{"compound": "CaCd3F8", "space_group": "Pm-3m", "method": "LDA", "alloy formation enthalpy from the Fm-3m parent compounds CaF2 and CdF2 [meV/atom]": 2.677}